α-cristobalite SiO₂(101) with mixed OSiMe3/OH termination (2.4 and 2.4 nm⁻², respectively), etch step (*O)Si(CH3)3 + FNO(g) → (*O)SiF(CH3)2 + CH3(NO)(g) (FNO replacing CH3), A = 1.63 nm² per surface cell by ωB97M-V//r2SCAN+rVV10 with a CCSD(T) cluster correction (remark: not checked against measurements; a better way to the gas may need less; a structure isn't fully relaxed) → desorption energy of the gaseous reaction product 0.38 eV